DFT results

Task: estimate the HSE06 result for CsPSe2 (space group C2/m).
Answer: net magnetic moment 0.0 μB/atom

Q: What does r2SCAN give for Li2TiGeB2O8 (space group I-4)?
A: The net magnetic moment is 0.0 μB/atom.

Q: What does r2SCAN+rVV10 give for TlCuI2 (space group I-4m2)?
A: The net magnetic moment is 0.0 μB/atom.

Task: estimate the r2SCAN+rVV10 result for LiAuF4 (space group Ibam).
Answer: net magnetic moment 0.0 μB/atom

Q: What does r2SCAN give for ZnTi3N2 (space group P6_3/mmc)?
A: The net magnetic moment is 0.0 μB/atom.

Task: estimate the r2SCAN+rVV10 result for Li2AgBiSe3 (space group R3m).
Answer: net magnetic moment 0.0 μB/atom

Q: What does r2SCAN give for ScZr2Co3 (space group P-3m1)?
A: The net magnetic moment is 0.4 μB/atom.

Q: What does r2SCAN give for KLa5Ti5O18 (space group R3)?
A: The net magnetic moment is 0.0 μB/atom.